Computed values

## Cd4Te3O (P-43m)
LAK results
remark: doubtful: it includes the strain energy of another functional's geometry
ΔE_f: -0.7 eV/atom

## IrAg2CuAl4 (P3m1), +0.8% uniaxial strain along [11-20]
r²SCAN results
V/N: 16 Å³/atom

## Ni3W (Pm-3m)
revTPSS results
remark: doubtful: it includes the strain energy of another functional's geometry
ΔE_f: 0.1 eV/atom

## AlGaB2As2P2 (Pm)
PBEsol results
V/N: 17 Å³/atom

## Pb3SnS4 (Amm2), -0.8% biaxial strain in the (001) plane
optB86b-vdW results
V/N: 25 Å³/atom

## CsLiWO4 (I-4)
PBEsol results
ΔE_f: -2.3 eV/atom

## InPd2Mg (Fm-3m), on the lattice of TiPd2In
rVV10 results
DOS within ~0.2 eV of E_F: 0.389 states/eV per atom
Fermi-surface average of v_F: 9.454 10⁵ m/s

## GaIn2P2Sb (I-4m2), at 2 GPa
HSE06 results
calculated E_g (direct): 0.950 eV

## Ru4VTi3 (Im-3m)
r²SCAN results
ΔE_f: -0.7 eV/atom

## SrTiF6 (R-3)
HSE06+BSE results
binding energy of the first direct exciton: 3.979 eV
optical gap (lowest bright exciton): 4.364 eV
refractive index n at 589 nm with electron-hole interaction: 1.532

## Mo2Ta2GeSi (P4mm)
r²SCAN-L results
ΔE_f: -0.2 eV/atom

## GaSb3As4 (P-3m1)
PBEsol results
V/N: 23 Å³/atom

## Cs2SCl4IBr (I4mm)
PET-MAD-S 1.6 (machine-learned potential) results
lowest zone-centre optic mode frequency (negative when imaginary): 38.98 cm^-1

## RhPt3 (Pm-3m), at 2 GPa
HSE12s+SOC results
DOS within ~0.2 eV of E_F: 1.232 states/eV per atom

## InCuHf (P63mc)
HSE06 results
remark: without LO-TO splitting
top zone-centre optical mode: 211 cm^-1

## AlYCl6 (C2)
DD-r²SCANH+SOC results
calculated band gap: 7.9 eV

## V5Ir (Cmmm)
LDA results
ΔE_f: -0.3 eV/atom

## zinc-blende CdS (F-43m), -0.75% uniaxial strain along [111]
vdW-DF2 results
strain energy: 0.337 meV atom⁻¹
applied uniaxial stress (σ > 0 for tension): -0.411 GPa

## Cd2Zn2S3Se (R3m)
PET-OMat-S+D3(BJ) (machine-learned potential) results
ΔE_f: -0.7 eV/atom

## In3GaB2Sb6 (P3m1)
PBEsol results
ΔE_f: 0.3 eV/atom

## ScYAsTe (R3m)
PET-OMat-S (machine-learned potential) results
V/N: 25 Å³/atom

## GaCdSbS (R3m)
PET-MAD-S 1.6 (machine-learned potential) results
V/N: 27 Å³/atom

## Al5AsSb4 (R3m)
PBEsol results
lowest zone-centre optic mode frequency (negative when imaginary): 37.46 cm^-1
average lattice thermal conductivity at 300 K: 26.61 W m⁻¹ K⁻¹
basal-plane (⊥ c) lattice thermal conductivity at T = 300 K: 28.80 W m⁻¹ K⁻¹
average κ_L at 300 K (isotopically pure): 27.03 W m⁻¹ K⁻¹

## Sn4Se2STe (Cmmm)
SevenNet-l3i5 (machine-learned potential) results
lowest zone-centre optic mode frequency (negative when imaginary): -49.46 cm^-1

## Ba4Au (Pm-3m)
HSE06 results
ΔE_f: -0.3 eV/atom

## BiCs2SbN2 (Cm)
LDA results
remark: doubtful: it relaxed to a cell whose proportions differ from the given one's by over 8%
V/N: 33 Å³/atom

## AlGaB2As4 (Pm)
PET-OMat-S (machine-learned potential) results
K_0: 83 GPa

## TiZrSe2Te2 (P3m1)
HSE06+D3(BJ) results
lowest zone-centre optic mode frequency (negative when imaginary): 35.75 cm^-1

## In2MnS2Se2 (P1), on the lattice of MnGa2S2Se2
vdW-DF-cx+U results
max. atomic spin moment m_s: 4.503 μB

## Mg4Hg3Se7 (R3)
r²SCAN results
ΔE_f: -0.9 eV/atom

## AlIn5P6 (Pmm2)
optB88-vdW results
calculated E_g (direct): 0.953 eV

## Pd2MgCa2 (Immm), +2.4% biaxial strain in the (001) plane, other dimensions held
r²SCAN results
mean NN distance: 2.883 Å
minimum first-shell coordination distance d_min of Ca: 3.117 Å
longest Ca bond length in the first coordination shell: 3.850 Å